Calculations on the gas-phase dissociative electron attachment e⁻ + AlCl3(SMe2) → AlCl2(SMe2) + Cl⁻ with PBE0-D3(BJ)//ωB97X-D3(BJ) (remark: not checked against measurements) yield a reaction threshold energy from thermochemistry at 0 K of 1.61 eV. Calculations on the gas-phase dissociation AgCl⁻ → Ag⁻ + Cl with ωB97M-V//ωB97X-D3(BJ) (remark: not checked against measurements; unsure, as CCSD(T) disagrees) yield a fragmentation energy at 0 K of 3.65 eV. With r2SCAN+rVV10, we obtain for the band of the rock of CH3 bonded to Si (mixed with the antisymmetric Si-C stretch of CH3 bonded to Si; the 3rd highest in wavenumber of 3 such; 3 modes per cell) at the reacting site after the step Si-H* + SiMe3(NMe2) → Si-SiMe3* + HNMe2 on H-terminated Si(100)-(2×1) (one H per dimer atom) (1.2 nm² per periodic cell) (remark: the product may have lower forms) a harmonic vibrational frequency of the band's lowest mode of 667 1/cm and a maximum harmonic wavenumber among the band's modes of 691 1/cm. With ωB97M-V/SMD//B3LYP-D4, we obtain for the aqueous cleavage of the Si-O bond of Si(OSi(OH)3)2F-OSi(OH)3 (a cluster model of SiO2) by water (helped by H3PO4) (3 further explicit waters, etchant at 1 mol/L, associative path) (remark: this method missed its lab check; the change with temperature is unreliable) a Gibbs free energy barrier at 80 °C (largest rise from the reactants or any preceding minimum) of 80.8 kJ/mol, a log10(k_Eyring/s⁻¹) per bond at 80 °C with 1 mol/L etchant of 0.9, a Gibbs free energy barrier at 160 °C (largest rise from the reactants or any preceding minimum) of 101.4 kJ/mol and a log10(k_Eyring/s⁻¹) per bond at 160 °C with 1 mol/L etchant of 0.7. Calculations on the reaction ZrH3(SH)(g) + e⁻ → ZrH2(SH)⁻(g, rearranged) + H(g) with PBE0-D3(BJ)//ωB97X-D3(BJ) (remark: not checked against measurements) yield a reaction threshold energy from thermochemistry at 0 K of -0.14 eV. With r2SCAN ΔSCF on r2SCAN+rVV10 geometries, we obtain for a Si atom (in ClH2OSi; bonded to H, O and Cl, and to O of the surface) of the adsorbed product of the step O-SiHCl2* + H2O → O-SiHCl(OH)* + HCl (earlier: SiHCl3 binds at O-H and loses Cl as HCl) on α-cristobalite SiO2 (101) with silanol number α_OH = 4.9 nm⁻² (single silanols) (θ = 0.61 nm⁻²) (remark: not checked against measurements; the product may have lower forms) a ΔE_b(Si 2p3/2) relative to the Si site with bonds to H and 3 Cl in an isolated SiHCl3 molecule of -1.05 eV, an initial-state part of the Si 2p3/2 shift (relative to Si bonded to H and 3 Cl in gaseous SiHCl3) of -0.81 eV and a final-state (screening) part of the Si 2p3/2 shift (relative to Si bonded to H and 3 Cl in gaseous SiHCl3) of -0.24 eV. Calculations on the Σ29 (423)[11-2] symmetric tilt grain boundary in bcc Ta with PBEsol (remark: not checked against measurements) yield a work of separation per unit area of 4.53 J m-2. With HSE06, we obtain for the N_O defect in a-Ga-Zn-O (Ga/Zn = 1/2) (O site, original bond lengths 1.89 Å (Ga) and 1.96, 2.01, 2.02 Å (Zn)) (remark: a learned potential made the glass; not checked against measurements, and a related check on crystals missed; the RPA puts such levels lower in energy; one site in one model) a transition level ε(-1/+1) measured down from the CBM of 0.85 eV. Calculations on P21/c ZrO2 with 3.12% of the cations replaced by C (fully relaxed, single Zr31CO64 SQS) with r2SCAN+rVV10 (remark: not checked against measurements) yield a short lattice constant of the pseudocubic cell of 5.151 Å, an intermediate pseudocubic lattice parameter of 5.206 Å and a longest pseudocubic lattice parameter of 5.317 Å. Calculations on a tin substitutional on silicon in 4H-SiC (space group P63mc, #186) (4H structure, h site of the Si sublattice, charge-neutral defect) with r²SCAN yield an on-site spring constant k_min of tin in the most compliant direction of 25.4 eV/Å², an intermediate principal value of the onsite force-constant tensor Φ_ii of the tin atom of 26.0 eV/Å² and an on-site force constant of Sn along the stiffest direction of 26.0 eV/Å². Calculations on a free-standing 0.22 nm thick (110) film of Mo (space group Im-3m) (1 atomic layer) with RPBE on rescaled r2SCAN geometries (remark: this method missed its lab check on elements' work functions; the relaxation wasn't fully converged) yield an electron work function of 4.91 eV. Calculations on beryllium-doped wurtzite ZnO (25% of cation sites) (zero pressure, single Zn36Be12O48 SQS realization, uniform (no nucleation or domain walls) switching through the layered hexagonal structure) with HSE06 on r2SCAN+rVV10 geometries (remark: not checked against measurements) yield a ΔE_sw (switching barrier) of 179.3 meV per formula unit.